Simulation summary

Formula & Symmetry & Functional & Remark & CsNaMg$_2$Sb$_2$–CsNaMg$_2$As$_2$ mixing energy (P4mm endmembers as reference) [meV/atom] \\
\hline
CsNaMg2SbAs & Imm2 & PBEsol+D3(BJ) & doubtful: it includes the strain energy of another functional's geometry & 8.153 \\
Cs2Na2Mg4Sb3As & I4mm & PET-MAD-S 1.6 (machine-learned potential) & - & 14.07 \\